DFT results

According to r2SCAN+rVV10, an unsupported w-GaN(0001) film (P6_3mc, 10 cation layers) (2×2 supercell of area 35 Å², with 1 N³⁻ transferred across the film from its negative to its positive face) (remark: not checked against measurements) has a mean cation Bader charge in cation layer 1 (counted from the polarization's positive face) of 1.55 e, a mean cation Bader charge in cation layer 2 (counted from the polarization's positive face) of 1.61 e, a mean cation Bader charge in cation layer 3 (counted from the polarization's positive face) of 1.62 e, a mean cation Bader charge in cation layer 4 (counted from the polarization's positive face) of 1.62 e, a mean cation Bader charge in cation layer 5 (counted from the polarization's positive face) of 1.62 e and a mean cation Bader charge in cation layer 6 (counted from the polarization's positive face) of 1.62 e. According to r2SCAN+rVV10, a free-standing rutile (P42/mnm) GeO<sub>2</sub>(100) slab with 6 cation layers (2 by 2 cell, each surface having taken up 5 H<sub>2</sub>O for every 51 Å²) (remark: not checked against measurements) has a mean cation Bader charge in cation layer 1 (counted from the surface, mean of both faces) of 2.58 e, a mean cation Bader charge in cation layer 2 (counted from the surface, mean of both faces) of 2.59 e and a mean cation Bader charge in cation layer 3 (counted from the surface, mean of both faces) of 2.59 e.